First-principles data

Calculations on orthorhombic ordered Be2Hf0.25Zr0.75 [Fmmm] with optB86b-vdW (remark: doubtful: it includes the strain energy of another functional's geometry) yield an energy of mixing from Be2Hf and Be2Zr in the P6/mmm structure of 0.519 meV/atom.